Relaxed structures from a DFT study of adsorbed atomic H on the (111) surface of Rh (Fm-3m); unreconstructed, with the B step (close-packed, with a triangular microfacet), on the vicinal (332) surface with terraces 12.3 Å wide, one H per 8.0 Å of step

They can include metastable forms, forms that only their symmetry keeps from distorting, and reference structures, such as a clean host or a free molecule. Many lattices were held, and may come from another functional.

A slab (1 H and 81 Rh atoms), relaxed in PBEsol with the first 39 atoms held:
82
Lattice="8.0059 0 0 0 12.5169 0 0 0 24.5" pbc="T T F"
Rh 1.334 7.965 5.52
Rh 4.003 7.965 5.52
Rh 6.672 7.965 5.52
Rh 0 10.241 5.922
Rh 2.669 10.241 5.922
Rh 5.337 10.241 5.922
Rh 1.334 0 6.325
Rh 4.003 0 6.325
Rh 6.672 0 6.325
Rh 0 2.276 6.727
Rh 2.669 2.276 6.727
Rh 5.337 2.276 6.727
Rh 1.334 4.552 7.129
Rh 4.003 4.552 7.129
Rh 6.672 4.552 7.129
Rh 0 6.827 7.532
Rh 2.669 6.827 7.532
Rh 5.337 6.827 7.532
Rh 1.334 9.103 7.934
Rh 4.003 9.103 7.934
Rh 6.672 9.103 7.934
Rh 0 11.379 8.336
Rh 2.669 11.379 8.336
Rh 5.337 11.379 8.336
Rh 1.334 1.138 8.738
Rh 4.003 1.138 8.738
Rh 6.672 1.138 8.738
Rh 0 3.414 9.141
Rh 2.669 3.414 9.141
Rh 5.337 3.414 9.141
Rh 1.334 5.69 9.543
Rh 4.003 5.69 9.543
Rh 6.672 5.69 9.543
Rh 0 7.965 9.945
Rh 2.669 7.965 9.945
Rh 5.337 7.965 9.945
Rh 1.334 10.241 10.348
Rh 4.003 10.241 10.348
Rh 6.672 10.241 10.348
Rh 2.67 12.511 10.736
Rh 5.337 12.511 10.73
Rh 8.005 12.511 10.736
Rh 1.334 2.27 11.145
Rh 4.004 2.272 11.145
Rh 6.671 2.272 11.145
Rh 0 4.528 11.551
Rh 2.668 4.528 11.551
Rh 5.337 4.529 11.55
Rh 1.334 6.79 11.958
Rh 4.003 6.788 11.957
Rh 6.671 6.788 11.957
Rh 0.002 9.085 12.345
Rh 2.667 9.085 12.345
Rh 5.337 9.084 12.342
Rh 4 11.363 12.747
Rh 6.674 11.363 12.747
Rh 1.334 11.361 12.752
Rh 0.002 1.11 13.125
Rh 2.666 1.11 13.125
Rh 5.337 1.111 13.124
Rh 1.334 3.402 13.535
Rh 4.003 3.402 13.536
Rh 6.672 3.402 13.536
Rh 2.67 5.716 14.009
Rh 5.337 5.717 14.008
Rh 8.005 5.716 14.009
Rh 1.334 7.961 14.321
Rh 4.003 7.967 14.325
Rh 6.671 7.967 14.325
Rh 2.697 10.214 14.743
Rh 5.337 10.234 14.708
Rh 7.978 10.214 14.743
Rh 1.334 0.023 15.149
Rh 4.015 0.012 15.108
Rh 6.659 0.012 15.108
Rh 0 2.248 15.498
Rh 2.669 2.248 15.498
Rh 5.337 2.251 15.499
H 1.334 10.824 15.813
Rh 1.334 4.461 15.858
Rh 4.002 4.46 15.86
Rh 6.672 4.46 15.86

A slab (1 H and 81 Rh atoms), relaxed in PBEsol with the first 39 atoms held:
82
Lattice="8.0059 0 0 0 12.5169 0 0 0 24.5" pbc="T T F"
Rh 1.334 7.965 5.52
Rh 4.003 7.965 5.52
Rh 6.672 7.965 5.52
Rh 0 10.241 5.922
Rh 2.669 10.241 5.922
Rh 5.337 10.241 5.922
Rh 1.334 0 6.325
Rh 4.003 0 6.325
Rh 6.672 0 6.325
Rh 0 2.276 6.727
Rh 2.669 2.276 6.727
Rh 5.337 2.276 6.727
Rh 1.334 4.552 7.129
Rh 4.003 4.552 7.129
Rh 6.672 4.552 7.129
Rh 0 6.827 7.532
Rh 2.669 6.827 7.532
Rh 5.337 6.827 7.532
Rh 1.334 9.103 7.934
Rh 4.003 9.103 7.934
Rh 6.672 9.103 7.934
Rh 0 11.379 8.336
Rh 2.669 11.379 8.336
Rh 5.337 11.379 8.336
Rh 1.334 1.138 8.738
Rh 4.003 1.138 8.738
Rh 6.672 1.138 8.738
Rh 0 3.414 9.141
Rh 2.669 3.414 9.141
Rh 5.337 3.414 9.141
Rh 1.334 5.69 9.543
Rh 4.003 5.69 9.543
Rh 6.672 5.69 9.543
Rh 0 7.965 9.945
Rh 2.669 7.965 9.945
Rh 5.337 7.965 9.945
Rh 1.334 10.241 10.348
Rh 4.003 10.241 10.348
Rh 6.672 10.241 10.348
Rh 0 12.511 10.734
Rh 2.668 12.51 10.735
Rh 5.338 12.51 10.735
Rh 1.335 2.27 11.146
Rh 4.003 2.275 11.137
Rh 6.671 2.27 11.146
Rh 0 4.53 11.552
Rh 2.667 4.529 11.551
Rh 5.339 4.529 11.551
Rh 1.335 6.79 11.956
Rh 4.003 6.787 11.955
Rh 6.671 6.79 11.956
Rh 0 9.085 12.343
Rh 2.669 9.083 12.343
Rh 5.337 9.083 12.343
Rh 4.003 11.363 12.749
Rh 1.335 11.362 12.753
Rh 6.671 11.362 12.753
Rh 0 1.109 13.129
Rh 2.668 1.112 13.123
Rh 5.338 1.112 13.123
Rh 1.334 3.401 13.537
Rh 4.003 3.401 13.535
Rh 6.672 3.401 13.537
Rh 0 5.718 14.009
Rh 2.668 5.716 14.007
Rh 5.338 5.716 14.007
Rh 1.336 7.969 14.325
Rh 4.003 7.965 14.325
Rh 6.67 7.969 14.325
Rh 0 10.204 14.733
Rh 2.679 10.223 14.713
Rh 5.327 10.223 14.713
Rh 1.358 0.01 15.136
Rh 4.003 0.002 15.106
Rh 6.648 0.01 15.136
Rh 0 2.259 15.504
Rh 2.669 2.25 15.498
Rh 5.337 2.25 15.498
Rh 1.335 4.463 15.858
Rh 4.003 4.462 15.858
Rh 6.671 4.463 15.858
H 0 11.595 15.961

A slab (1 H and 81 Rh atoms), relaxed in PBEsol with the first 39 atoms held:
82
Lattice="8.0059 0 0 0 12.5169 0 0 0 24.5" pbc="T T F"
Rh 1.334 7.965 5.52
Rh 4.003 7.965 5.52
Rh 6.672 7.965 5.52
Rh 0 10.241 5.922
Rh 2.669 10.241 5.922
Rh 5.337 10.241 5.922
Rh 1.334 0 6.325
Rh 4.003 0 6.325
Rh 6.672 0 6.325
Rh 0 2.276 6.727
Rh 2.669 2.276 6.727
Rh 5.337 2.276 6.727
Rh 1.334 4.552 7.129
Rh 4.003 4.552 7.129
Rh 6.672 4.552 7.129
Rh 0 6.827 7.532
Rh 2.669 6.827 7.532
Rh 5.337 6.827 7.532
Rh 1.334 9.103 7.934
Rh 4.003 9.103 7.934
Rh 6.672 9.103 7.934
Rh 0 11.379 8.336
Rh 2.669 11.379 8.336
Rh 5.337 11.379 8.336
Rh 1.334 1.138 8.738
Rh 4.003 1.138 8.738
Rh 6.672 1.138 8.738
Rh 0 3.414 9.141
Rh 2.669 3.414 9.141
Rh 5.337 3.414 9.141
Rh 1.334 5.69 9.543
Rh 4.003 5.69 9.543
Rh 6.672 5.69 9.543
Rh 0 7.965 9.945
Rh 2.669 7.965 9.945
Rh 5.337 7.965 9.945
Rh 1.334 10.241 10.348
Rh 4.003 10.241 10.348
Rh 6.672 10.241 10.348
Rh 0 12.511 10.733
Rh 2.668 12.51 10.732
Rh 5.338 12.51 10.732
Rh 1.335 2.27 11.146
Rh 4.003 2.267 11.145
Rh 6.671 2.27 11.146
Rh 0 4.531 11.556
Rh 2.667 4.53 11.553
Rh 5.339 4.53 11.553
Rh 1.336 6.792 11.963
Rh 4.003 6.79 11.959
Rh 6.67 6.792 11.963
Rh 0 9.083 12.346
Rh 2.671 9.087 12.339
Rh 5.335 9.087 12.339
Rh 1.334 11.362 12.747
Rh 4.003 11.365 12.748
Rh 6.672 11.362 12.747
Rh 0 1.11 13.124
Rh 2.669 1.112 13.123
Rh 5.337 1.112 13.123
Rh 1.336 3.401 13.538
Rh 4.003 3.4 13.537
Rh 6.67 3.401 13.538
Rh 0 5.7 14.026
Rh 2.678 5.711 14.012
Rh 5.328 5.711 14.012
Rh 4.003 7.97 14.325
Rh 1.359 7.994 14.351
Rh 6.647 7.994 14.351
Rh 2.669 10.239 14.711
Rh 5.337 10.239 14.711
Rh 0 10.25 14.721
Rh 1.336 0.004 15.111
Rh 4.003 0.007 15.11
Rh 6.67 0.004 15.111
H 0 7.091 15.221
Rh 0 2.239 15.5
Rh 2.665 2.24 15.502
Rh 5.341 2.24 15.502
Rh 1.344 4.437 15.873
Rh 4.003 4.449 15.866
Rh 6.662 4.437 15.873

A slab (1 H and 81 Rh atoms), relaxed in PBEsol with the first 39 atoms held:
82
Lattice="8.0059 0 0 0 12.5169 0 0 0 24.5" pbc="T T F"
Rh 1.334 7.965 5.52
Rh 4.003 7.965 5.52
Rh 6.672 7.965 5.52
Rh 0 10.241 5.922
Rh 2.669 10.241 5.922
Rh 5.337 10.241 5.922
Rh 1.334 0 6.325
Rh 4.003 0 6.325
Rh 6.672 0 6.325
Rh 0 2.276 6.727
Rh 2.669 2.276 6.727
Rh 5.337 2.276 6.727
Rh 1.334 4.552 7.129
Rh 4.003 4.552 7.129
Rh 6.672 4.552 7.129
Rh 0 6.827 7.532
Rh 2.669 6.827 7.532
Rh 5.337 6.827 7.532
Rh 1.334 9.103 7.934
Rh 4.003 9.103 7.934
Rh 6.672 9.103 7.934
Rh 0 11.379 8.336
Rh 2.669 11.379 8.336
Rh 5.337 11.379 8.336
Rh 1.334 1.138 8.738
Rh 4.003 1.138 8.738
Rh 6.672 1.138 8.738
Rh 0 3.414 9.141
Rh 2.669 3.414 9.141
Rh 5.337 3.414 9.141
Rh 1.334 5.69 9.543
Rh 4.003 5.69 9.543
Rh 6.672 5.69 9.543
Rh 0 7.965 9.945
Rh 2.669 7.965 9.945
Rh 5.337 7.965 9.945
Rh 1.334 10.241 10.348
Rh 4.003 10.241 10.348
Rh 6.672 10.241 10.348
Rh -0.001 12.509 10.732
Rh 2.669 12.509 10.732
Rh 5.337 12.51 10.733
Rh 1.334 2.268 11.148
Rh 4.003 2.27 11.145
Rh 6.672 2.27 11.145
Rh 5.337 4.531 11.546
Rh 0 4.529 11.556
Rh 2.669 4.529 11.556
Rh 1.334 6.792 11.953
Rh 4.005 6.793 11.952
Rh 6.669 6.793 11.952
Rh 0 9.084 12.342
Rh 2.669 9.084 12.342
Rh 5.337 9.084 12.343
Rh 1.334 11.363 12.749
Rh 4.003 11.363 12.748
Rh 6.671 11.363 12.748
Rh 0 1.115 13.128
Rh 2.668 1.115 13.128
Rh 5.337 1.113 13.123
Rh 1.334 3.4 13.547
Rh 4.001 3.401 13.537
Rh 6.673 3.401 13.537
Rh 0.003 5.723 14.005
Rh 2.665 5.723 14.005
Rh 5.337 5.717 14.003
Rh 1.334 7.972 14.327
Rh 4.003 7.968 14.326
Rh 6.672 7.968 14.326
Rh 2.67 10.229 14.712
Rh 5.337 10.227 14.712
Rh 8.005 10.229 14.712
Rh 1.334 12.503 15.104
Rh 4.005 12.513 15.108
Rh 6.669 12.513 15.108
Rh 2.688 2.223 15.535
Rh 5.337 2.244 15.5
Rh 7.986 2.223 15.535
Rh 4.016 4.471 15.85
Rh 6.658 4.471 15.85
Rh 1.334 4.48 15.868
H 1.334 2.811 16.648

A slab (1 H and 81 Rh atoms), relaxed in PBEsol with the first 39 atoms held:
82
Lattice="8.0059 0 0 0 12.5169 0 0 0 24.5" pbc="T T F"
Rh 1.334 7.965 5.52
Rh 4.003 7.965 5.52
Rh 6.672 7.965 5.52
Rh 0 10.241 5.922
Rh 2.669 10.241 5.922
Rh 5.337 10.241 5.922
Rh 1.334 0 6.325
Rh 4.003 0 6.325
Rh 6.672 0 6.325
Rh 0 2.276 6.727
Rh 2.669 2.276 6.727
Rh 5.337 2.276 6.727
Rh 1.334 4.552 7.129
Rh 4.003 4.552 7.129
Rh 6.672 4.552 7.129
Rh 0 6.827 7.532
Rh 2.669 6.827 7.532
Rh 5.337 6.827 7.532
Rh 1.334 9.103 7.934
Rh 4.003 9.103 7.934
Rh 6.672 9.103 7.934
Rh 0 11.379 8.336
Rh 2.669 11.379 8.336
Rh 5.337 11.379 8.336
Rh 1.334 1.138 8.738
Rh 4.003 1.138 8.738
Rh 6.672 1.138 8.738
Rh 0 3.414 9.141
Rh 2.669 3.414 9.141
Rh 5.337 3.414 9.141
Rh 1.334 5.69 9.543
Rh 4.003 5.69 9.543
Rh 6.672 5.69 9.543
Rh 0 7.965 9.945
Rh 2.669 7.965 9.945
Rh 5.337 7.965 9.945
Rh 1.334 10.241 10.348
Rh 4.003 10.241 10.348
Rh 6.672 10.241 10.348
Rh 0 12.51 10.733
Rh 2.669 12.51 10.733
Rh 5.337 12.511 10.732
Rh 1.334 2.271 11.145
Rh 4.003 2.269 11.146
Rh 6.672 2.269 11.146
Rh 0 4.53 11.557
Rh 2.668 4.53 11.557
Rh 5.337 4.528 11.553
Rh 1.334 6.793 11.957
Rh 4.003 6.79 11.957
Rh 6.671 6.79 11.957
Rh 0 9.083 12.34
Rh 2.668 9.083 12.34
Rh 5.337 9.085 12.34
Rh 1.334 11.363 12.744
Rh 4.002 11.362 12.747
Rh 6.672 11.362 12.747
Rh 2.67 1.11 13.125
Rh 5.337 1.109 13.124
Rh 8.005 1.11 13.125
Rh 1.334 3.395 13.541
Rh 4.003 3.398 13.537
Rh 6.672 3.398 13.537
Rh 2.689 5.714 14.013
Rh 5.337 5.718 14.015
Rh 7.986 5.714 14.013
Rh 4.016 7.984 14.323
Rh 6.659 7.984 14.323
Rh 1.334 7.992 14.358
Rh 0.002 10.233 14.712
Rh 2.666 10.233 14.712
Rh 5.337 10.24 14.712
Rh 1.334 12.514 15.11
Rh 4.005 12.512 15.111
Rh 6.669 12.512 15.111
H 1.334 6.341 15.247
Rh 0.002 2.235 15.503
Rh 2.667 2.235 15.503
Rh 5.337 2.235 15.502
Rh 1.334 4.446 15.876
Rh 4.016 4.435 15.869
Rh 6.658 4.435 15.869

A slab (1 H and 81 Rh atoms), relaxed in PBEsol with the first 39 atoms held:
82
Lattice="8.0059 0 0 0 12.5169 0 0 0 24.5" pbc="T T F"
Rh 1.334 7.965 5.52
Rh 4.003 7.965 5.52
Rh 6.672 7.965 5.52
Rh 0 10.241 5.922
Rh 2.669 10.241 5.922
Rh 5.337 10.241 5.922
Rh 1.334 0 6.325
Rh 4.003 0 6.325
Rh 6.672 0 6.325
Rh 0 2.276 6.727
Rh 2.669 2.276 6.727
Rh 5.337 2.276 6.727
Rh 1.334 4.552 7.129
Rh 4.003 4.552 7.129
Rh 6.672 4.552 7.129
Rh 0 6.827 7.532
Rh 2.669 6.827 7.532
Rh 5.337 6.827 7.532
Rh 1.334 9.103 7.934
Rh 4.003 9.103 7.934
Rh 6.672 9.103 7.934
Rh 0 11.379 8.336
Rh 2.669 11.379 8.336
Rh 5.337 11.379 8.336
Rh 1.334 1.138 8.738
Rh 4.003 1.138 8.738
Rh 6.672 1.138 8.738
Rh 0 3.414 9.141
Rh 2.669 3.414 9.141
Rh 5.337 3.414 9.141
Rh 1.334 5.69 9.543
Rh 4.003 5.69 9.543
Rh 6.672 5.69 9.543
Rh 0 7.965 9.945
Rh 2.669 7.965 9.945
Rh 5.337 7.965 9.945
Rh 1.334 10.241 10.348
Rh 4.003 10.241 10.348
Rh 6.672 10.241 10.348
Rh 0 12.507 10.729
Rh 2.669 12.51 10.734
Rh 5.337 12.51 10.734
Rh 1.334 2.269 11.146
Rh 4.003 2.267 11.145
Rh 6.672 2.269 11.146
Rh 0 4.527 11.552
Rh 2.668 4.529 11.553
Rh 5.338 4.529 11.553
Rh 4.003 6.794 11.944
Rh 1.334 6.791 11.956
Rh 6.672 6.791 11.956
Rh 0 9.085 12.343
Rh 2.668 9.084 12.345
Rh 5.338 9.084 12.345
Rh 1.335 11.363 12.748
Rh 4.003 11.362 12.748
Rh 6.671 11.363 12.748
Rh 0 1.116 13.131
Rh 2.668 1.113 13.124
Rh 5.338 1.113 13.124
Rh 1.334 3.402 13.544
Rh 4.003 3.402 13.534
Rh 6.672 3.402 13.544
Rh 0 5.716 14.012
Rh 2.668 5.726 14.002
Rh 5.338 5.726 14.002
Rh 1.333 7.974 14.329
Rh 4.003 7.968 14.326
Rh 6.673 7.974 14.329
Rh 0 10.234 14.713
Rh 2.668 10.231 14.715
Rh 5.338 10.231 14.715
Rh 1.339 -0.001 15.11
Rh 6.667 -0.001 15.11
Rh 4.003 12.515 15.108
Rh 0 2.221 15.525
Rh 2.675 2.236 15.502
Rh 5.331 2.236 15.502
Rh 4.003 4.456 15.849
Rh 1.374 4.475 15.868
Rh 6.632 4.475 15.868
H 0 3.629 16.754

A slab (1 H and 81 Rh atoms), relaxed in PBEsol with the first 39 atoms held:
82
Lattice="8.0059 0 0 0 12.5169 0 0 0 24.5" pbc="T T F"
Rh 1.334 7.965 5.52
Rh 4.003 7.965 5.52
Rh 6.672 7.965 5.52
Rh 0 10.241 5.922
Rh 2.669 10.241 5.922
Rh 5.337 10.241 5.922
Rh 1.334 0 6.325
Rh 4.003 0 6.325
Rh 6.672 0 6.325
Rh 0 2.276 6.727
Rh 2.669 2.276 6.727
Rh 5.337 2.276 6.727
Rh 1.334 4.552 7.129
Rh 4.003 4.552 7.129
Rh 6.672 4.552 7.129
Rh 0 6.827 7.532
Rh 2.669 6.827 7.532
Rh 5.337 6.827 7.532
Rh 1.334 9.103 7.934
Rh 4.003 9.103 7.934
Rh 6.672 9.103 7.934
Rh 0 11.379 8.336
Rh 2.669 11.379 8.336
Rh 5.337 11.379 8.336
Rh 1.334 1.138 8.738
Rh 4.003 1.138 8.738
Rh 6.672 1.138 8.738
Rh 0 3.414 9.141
Rh 2.669 3.414 9.141
Rh 5.337 3.414 9.141
Rh 1.334 5.69 9.543
Rh 4.003 5.69 9.543
Rh 6.672 5.69 9.543
Rh 0 7.965 9.945
Rh 2.669 7.965 9.945
Rh 5.337 7.965 9.945
Rh 1.334 10.241 10.348
Rh 4.003 10.241 10.348
Rh 6.672 10.241 10.348
Rh 0 12.512 10.733
Rh 2.669 12.511 10.733
Rh 5.337 12.511 10.733
Rh 1.334 2.272 11.147
Rh 4.003 2.268 11.145
Rh 6.672 2.272 11.147
Rh 0 4.532 11.563
Rh 2.667 4.528 11.554
Rh 5.339 4.528 11.554
Rh 1.336 6.791 11.96
Rh 4.003 6.789 11.957
Rh 6.67 6.791 11.96
Rh 0 9.086 12.34
Rh 2.669 9.085 12.342
Rh 5.337 9.085 12.342
Rh 1.335 11.364 12.746
Rh 4.003 11.364 12.746
Rh 6.671 11.364 12.746
Rh 0 1.111 13.125
Rh 2.668 1.112 13.125
Rh 5.338 1.112 13.125
Rh 1.337 3.401 13.545
Rh 4.003 3.398 13.537
Rh 6.669 3.401 13.545
Rh 0 5.741 14.024
Rh 2.676 5.723 14.005
Rh 5.33 5.723 14.005
Rh 1.34 7.989 14.324
Rh 4.003 7.976 14.327
Rh 6.666 7.989 14.324
Rh 0 10.239 14.713
Rh 2.668 10.235 14.712
Rh 5.338 10.235 14.712
Rh 1.333 0.003 15.11
Rh 6.673 0.003 15.11
Rh 4.003 12.501 15.11
Rh 0 2.243 15.504
Rh 2.674 2.225 15.502
Rh 5.331 2.225 15.502
Rh 1.376 4.443 15.884
Rh 4.003 4.448 15.855
Rh 6.63 4.443 15.884
H 0 5.655 15.894

A slab (1 H and 81 Rh atoms), relaxed in PBEsol with the first 39 atoms held:
82
Lattice="8.0059 0 0 0 12.5169 0 0 0 24.5" pbc="T T F"
Rh 1.334 7.965 5.52
Rh 4.003 7.965 5.52
Rh 6.672 7.965 5.52
Rh 0 10.241 5.922
Rh 2.669 10.241 5.922
Rh 5.337 10.241 5.922
Rh 1.334 0 6.325
Rh 4.003 0 6.325
Rh 6.672 0 6.325
Rh 0 2.276 6.727
Rh 2.669 2.276 6.727
Rh 5.337 2.276 6.727
Rh 1.334 4.552 7.129
Rh 4.003 4.552 7.129
Rh 6.672 4.552 7.129
Rh 0 6.827 7.532
Rh 2.669 6.827 7.532
Rh 5.337 6.827 7.532
Rh 1.334 9.103 7.934
Rh 4.003 9.103 7.934
Rh 6.672 9.103 7.934
Rh 0 11.379 8.336
Rh 2.669 11.379 8.336
Rh 5.337 11.379 8.336
Rh 1.334 1.138 8.738
Rh 4.003 1.138 8.738
Rh 6.672 1.138 8.738
Rh 0 3.414 9.141
Rh 2.669 3.414 9.141
Rh 5.337 3.414 9.141
Rh 1.334 5.69 9.543
Rh 4.003 5.69 9.543
Rh 6.672 5.69 9.543
Rh 0 7.965 9.945
Rh 2.669 7.965 9.945
Rh 5.337 7.965 9.945
Rh 1.334 10.241 10.348
Rh 4.003 10.241 10.348
Rh 6.672 10.241 10.348
Rh 5.337 0 10.726
Rh 0 12.51 10.735
Rh 2.669 12.51 10.735
Rh 1.334 2.272 11.146
Rh 4.003 2.271 11.145
Rh 6.672 2.271 11.145
Rh 5.337 4.529 11.549
Rh 0.001 4.531 11.552
Rh 2.668 4.531 11.552
Rh 1.334 6.794 11.958
Rh 4.003 6.792 11.958
Rh 6.672 6.792 11.958
Rh 0.001 9.085 12.35
Rh 2.668 9.085 12.35
Rh 5.337 9.086 12.344
Rh 4.004 11.366 12.745
Rh 6.671 11.366 12.745
Rh 1.334 11.363 12.753
Rh 0.001 1.113 13.124
Rh 2.668 1.113 13.124
Rh 5.337 1.115 13.122
Rh 1.334 3.404 13.537
Rh 4.004 3.404 13.537
Rh 6.671 3.404 13.537
Rh 2.672 5.718 14.008
Rh 5.337 5.717 14.008
Rh 8.003 5.718 14.008
Rh 1.334 7.946 14.348
Rh 4.015 7.967 14.33
Rh 6.659 7.967 14.33
Rh 2.693 10.249 14.739
Rh 5.337 10.236 14.709
Rh 7.981 10.249 14.739
Rh 1.334 0.023 15.115
Rh 4.005 0.012 15.109
Rh 6.67 0.012 15.109
Rh 2.67 2.251 15.5
Rh 5.337 2.25 15.501
Rh 8.005 2.251 15.5
H 1.334 9.339 15.576
Rh 1.334 4.464 15.859
Rh 4.002 4.462 15.859
Rh 6.672 4.462 15.859
